DFT results

We ran hybrid DFT (HSE06) on the F_O-H_i complex in α-quartz SiO2 (P3_221) (net spin 1 μB at charge +1 and 0 μB at charge 0) (remark: one charge is never the lowest (negative U); one vibration describes it poorly; from an extrapolated curve; such values missed their lab check) and found that its Huang–Rhys factor S for relaxation in charge state +1 from the geometry of charge state 0 is 36.
When the Bi_Si-Bi_Si complex in diamond cubic Si (net spin 1 μB at charge +1 and 0 μB at charge 0) is calculated with hybrid DFT (HSE06) (remark: one charge is never the lowest (negative U); it has rearranged away from the named sites; the pair isn't bound at some charges; one vibration describes it poorly; from an extrapolated curve; such values missed their lab check), the Huang–Rhys factor S for relaxation in charge state 0 from the geometry of charge state +1 is 43.
When H_i in zincblende ZnSe (net spin 0 μB at charge +1 and 1 μB at charge 0) is calculated with DD-r²SCAN (remark: a lower electronic state was found; one charge is never the lowest (negative U); one vibration describes it poorly; from an extrapolated curve; such values missed their lab check), the Huang–Rhys factor S for relaxation in charge state 0 from the geometry of charge state +1 is 64.
We ran DD-r²SCAN on N_O in cubic Y2O3 (net spin 0 μB at charge +1 and 1 μB at charge 0) (remark: one charge is never the lowest (negative U); the spin is unsure; a lower electronic state was found; one vibration describes it poorly; such values missed their lab check) and found that its Huang–Rhys factor S for relaxation in charge state +1 from the geometry of charge state 0 is 29, its effective mode energy in charge state +1, one-dimensional +1/0 configuration coordinate is 73 meV, its Huang–Rhys factor S for relaxation in charge state 0 from the geometry of charge state +1 is 110 and its effective mode energy in charge state 0, one-dimensional +1/0 configuration coordinate is 40 meV.
When O_F in CaF2 (Fm-3m) (net spin 0 μB at charge +1 and 1 μB at charge 0) is calculated with HISS (remark: a lower electronic state was found; one vibration describes it poorly; such values missed their lab check), the Huang–Rhys factor S for relaxation in charge state +1 from the geometry of charge state 0 is 51, the effective mode energy in charge state +1, one-dimensional +1/0 configuration coordinate is 77 meV, the Huang–Rhys factor S for relaxation in charge state 0 from the geometry of charge state +1 is 190 and the effective mode energy in charge state 0, one-dimensional +1/0 configuration coordinate is 31 meV.
When S_O in rutile SnO2 (P4_2/mnm) (net spin 0 μB at charge +2 and 1 μB at charge +1, in a metastable form at charge +2) is calculated with DFT (r2SCAN) (remark: one charge is never the lowest (negative U); one vibration describes it poorly; from an extrapolated curve; such values missed their lab check), the Huang–Rhys factor S for relaxation in charge state +2 from the geometry of charge state +1 is 62 and the Huang–Rhys factor S for relaxation in charge state +1 from the geometry of charge state +2 is 92.
We ran DFT (r2SCAN) on N_O in monoclinic ZrO2 (P2_1/c) (on the O site with 3 Zr neighbours at a mean 2.09 Å, net spin 0 μB at charge +1 and 1 μB at charge 0) (remark: one charge is never the lowest (negative U); a lower electronic state was found; one vibration describes it poorly; from an extrapolated curve; such values missed their lab check) and found that its Huang–Rhys factor S for relaxation in charge state 0 from the geometry of charge state +1 is 93.
When Ni_i in monoclinic HfO2 (net spin 1 μB at charge -1 and 0 μB at charge -2) is calculated with DFT (r2SCAN) (remark: one charge is never the lowest (negative U); one vibration describes it poorly; from an extrapolated curve; such values missed their lab check), the Huang–Rhys factor S for relaxation in charge state -2 from the geometry of charge state -1 is 37.
We ran DFT (r2SCAN) on interstitial F in bixbyite In2O3 (Ia-3) (net spin 1 μB at charge 0 and 0 μB at charge -1) (remark: one vibration describes it poorly; from an extrapolated curve; such values missed their lab check) and found that its Huang–Rhys factor S for relaxation in charge state 0 from the geometry of charge state -1 is 36.
We ran DD-r²SCAN on the F_O-H_i complex in corundum (Al2O3) (net spin 0 μB at charge +2 and 1 μB at charge +1, in a metastable form at charge +2) (remark: one charge is never the lowest (negative U); the pair isn't bound at some charges; one vibration describes it poorly; from an extrapolated curve; such values missed their lab check) and found that its Huang–Rhys factor S for relaxation in charge state +1 from the geometry of charge state +2 is 61.
When Ti on Si's site next to interstitial H in 4H-SiC (P63mc) (on the quasi-cubic site of Si, net spin 1 μB at charge 0 and 0 μB at charge -1, in a metastable form at charge 0) is calculated with HISS (remark: one charge is never the lowest (negative U); a lower electronic state was found; one vibration describes it poorly; such values missed their lab check), the Huang–Rhys factor S for relaxation in charge state 0 from the geometry of charge state -1 is 28, the effective mode energy in charge state 0, one-dimensional 0/-1 configuration coordinate is 59 meV, the Huang–Rhys factor S for relaxation in charge state -1 from the geometry of charge state 0 is 30 and the effective mode energy in charge state -1, one-dimensional 0/-1 configuration coordinate is 68 meV.
We ran hybrid DFT (HSE06) on interstitial O in β-Ga2O3 (C2/m) (net spin 0 μB at charge 0 and 1 μB at charge -1, in a metastable form at charge 0) (remark: one charge is never the lowest (negative U); one vibration describes it poorly; from an extrapolated curve; such values missed their lab check) and found that its Huang–Rhys factor S for relaxation in charge state -1 from the geometry of charge state 0 is 130.